Compound & Case & Method & Remark & Hf 4f7/2 chemical shift referenced to the substrate's own Hf 4f7/2 line [eV] & Initial-state contribution to the substrate-referenced hafnium 4f7/2 binding-energy shift [eV] & Final-state component of the Hf 4f7/2 CLS (referenced to the substrate line) [eV] \\
\hline
aminated m-HfO$_2$(001) (3.8 μ-NH$_2$ nm⁻², 3.8 μ-OH nm⁻²) & surface Hf atom (bonded to 5 O and N, and to O of the adsorbate; 1.3 Å below the adsorbate-free surface's top heavy atom) beside intact adsorbed acetic acid, at a coverage of 0.95/nm² & r2SCAN ΔSCF on r2SCAN+rVV10 geometries & its lab check passed, but had no case like this; the surface is metastable, as it has a lower form; at best metastable, as a reacted form is lower; a bond of the surface opens; less sure for a transition metal in a compound & -0.08 & -0.23 & 0.15 \\